At the PBEsol on r2SCAN geometries level, calcium replacing nickel in orthorhombic dinickel silicide in Pnma (lowest-energy inequivalent site) (remark: not checked against measurements) shows a solution energy (against bulk Ca and bulk Ni) of 2.75 eV. At the PBEsol on r2SCAN geometries level, calcium replacing molybdenum in orthorhombic molybdenum mononitride in Pnma (chemical potentials bounded by the elemental phases or spontaneous vacancy formation, competing compounds not considered) (remark: not checked against measurements; the perfect host can distort, which makes this less sure) shows a solution energy (Mo-rich, Ca from bulk Ca) of -0.06 eV and a solution energy (N-rich, Ca from bulk Ca) of -1.13 eV. At the RPBE on r2SCAN geometries level, indium replacing aluminum in hexagonal Ti2AlN in P6_3/mmc (remark: not checked against measurements) shows a solution energy (against bulk In and bulk Al) of 0.56 eV. According to r²SCAN, a single interstitial Rh atom in a-GeSe (charge +2, Fermi level at the gap centre, ⟨lowest-energy site⟩ averaged over the simulation cells) (remark: not checked against measurements; a learned potential made the glass) has a solution energy (against bulk Rh) of -0.48 eV and a solution energy (against a free Rh atom) of -5.89 eV. According to RPBE on r2SCAN geometries, tin replacing silicon in cubic nickel disilicide in Fm-3m (remark: not checked against measurements) has a solution energy (against bulk Sn and bulk Si) of 1.18 eV. At the PBEsol on r2SCAN geometries level, manganese replacing aluminum in cubic OsAl in Pm-3m (chemical potentials bounded by the elemental phases or spontaneous vacancy formation, competing compounds not considered) (remark: not checked against measurements) shows a solution energy (Os-rich, Mn from bulk Mn) of -0.07 eV and a solution energy (Al-rich, Mn from bulk Mn) of 0.64 eV. At the PBEsol on r2SCAN geometries level, iron replacing silicon in orthorhombic zirconium disilicide in Cmcm (lowest-energy inequivalent site) (remark: not checked against measurements) shows a solution energy (against bulk Fe and bulk Si) of 1.24 eV. According to rev-vdW-DF2 on r2SCAN+rVV10 geometries, one He atom in amorphous Si44O66 cell representing SiOₓ at x = 1.5 (most stable location in one simulation box, center-to-nearest-atom distance in undisturbed glass: 3.04 Å, shortest contact: He···O 3.04 Å) (remark: not checked against measurements; the glass is a bond-switching model) has a solution energy (from the free gas, negative if bound) of -0.06 eV. At the PBEsol on r2SCAN geometries level, an interstitial Ag impurity in hydrogenated silicon nitride dielectric (amorphous SiN:H, [H] = 20 at.%) (charge -1, Fermi level at the gap centre, ⟨lowest-energy site⟩ averaged over the simulation cells) (remark: not checked against measurements; the glass is a bond-switching model) shows a solution energy (against bulk Ag) of 1.95 eV and a solution energy (against a free Ag atom) of -1.14 eV. At the r2SCAN on r2SCAN+rVV10 geometries level, one Ar atom in amorphous-phase HfAl2O5 (most stable location in one simulation box, center-to-nearest-atom distance in undisturbed glass: 2.11 Å, shortest contact: Ar···O 2.59 Å) (remark: not checked against measurements; a learned potential made the glass; bonds of the glass change) shows a solution energy (from the free gas, negative if bound) of 2.16 eV. According to optB86b-vdW on r2SCAN geometries, tantalum replacing platinum in cubic platinum dialuminide in Fm-3m (chemical potentials bounded by the elemental phases or spontaneous vacancy formation, competing compounds not considered) (remark: not checked against measurements) has a solution energy (Pt-rich, Ta from bulk Ta) of 4.93 eV and a solution energy (Al-rich, Ta from bulk Ta) of 2.28 eV. According to r2SCAN+rVV10 on rescaled r2SCAN geometries, B trapped at a vacancy of Al in Mo3Al in Pm-3n (B next to 12 Mo, including the vacancy's formation, B taken from α-rhombohedral B, removed Al referred to the pure element) (remark: not checked against measurements) has a solution energy (without zero-point energy) of 1.82 eV. According to PBEsol on r2SCAN geometries, a single interstitial Sb atom in a-Ru50Ta50 (seeded in the largest open-volume sites and relaxed, site-averaged) (remark: not checked against measurements; a learned potential made the glass) has a solution energy (against bulk Sb) of 0.38 eV and a solution energy at the easiest hop's saddle (against bulk Sb) of 1.96 eV. At the PBEsol on r2SCAN geometries level, an interstitial beryllium atom in orthorhombic titanium disilicide in Cmcm (remark: not checked against measurements) shows a solution energy (against bulk Be) of 1.72 eV. According to PBEsol on r2SCAN geometries, titanium replacing ruthenium in tetragonal Ru2Al3 in I4/mmm (remark: not checked against measurements) has a solution energy (against bulk Ti and bulk Ru) of 0.87 eV. At the optB86b-vdW on r2SCAN geometries level, ruthenium replacing hafnium in cubic hafnium monocarbide in Fm-3m (chemical potentials bounded by the elemental phases or spontaneous vacancy formation, competing compounds not considered) (remark: not checked against measurements) shows a solution energy (Hf-rich, Ru from bulk Ru) of 3.49 eV and a solution energy (C-rich, Ru from bulk Ru) of 2.07 eV.